DFT results

When RbInClBr (P4mm) is calculated with HSE06@PBE, the theoretical VBM–CBM gap is 3.32 eV. When SnC3O8 (C2/m) is calculated with PBE0@PBE, the theoretical VBM–CBM gap is 3.24 eV.